LiMnO(PO<sub>4</sub>) in P-1 | DFT-HSE06 | magnitude of the largest Mn magnetic moment within atomic spheres 2.46 μ_B